Computed values

With PBEsol+D3(BJ), we obtain for SnGeO3 [C2/m, No. 12] (+1.5% biaxial strain in the (001) plane) a computed minimum direct band gap of 1.138 eV.

With PBE+SOC, we obtain for barium hydride (BaH2) [Fm-3m, No. 225] a computed minimum direct band gap of 1.954 eV.

With hybrid DFT (HSE06), we obtain for β-gallium(III) nitride (+2.4% uniaxial strain along [001]) a computed minimum direct band gap of 2.676 eV. Experimentally, unstrained GaN (zinc-blende, F-43m) has a band gap of 3.27 eV (approximate value).

With DFT (PBE), we obtain for Zn5SSe2Te2 [R3m, No. 160] (-1.2% uniaxial strain along [11-20]) a computed minimum direct band gap of 0.327 eV.

Calculations on SnGeSe2 [Pmn21, No. 31] with rev-vdW-DF2 yield a computed minimum direct band gap of 0.782 eV.

Calculations on BaSr2Sn3O9 [P4/mmm, No. 123] (+0.8% biaxial strain in the (001) plane) with DFT (r2SCAN) yield a computed minimum direct band gap of 2.567 eV.

Calculations on Cs4BiTaCl12 [R-3m, No. 166] (+1% biaxial strain in the (0001) plane) with PBE0@PBE yield a computed minimum direct band gap of 3.130 eV.

With WC, we obtain for LuBiAl2O6 [P4/mmm, No. 123] (at 2.5 GPa) a computed minimum direct band gap of 2.949 eV.